Computed values

Q: What does r2SCAN+rVV10 give for ClHoO in R-3m, No. 166 (orbitals: Cl Ho O)?
A: The share of Cl s at the top of a free layer's filled states is 0.00 %, the share of Cl p at the top of a free layer's filled states is 40 %, the share of Ho s at the top of a free layer's filled states is 0.00 %, the share of Ho d at the top of a free layer's filled states is 2 %, the share of O s at the top of a free layer's filled states is 0.00 % and the share of O p at the top of a free layer's filled states is 56 %.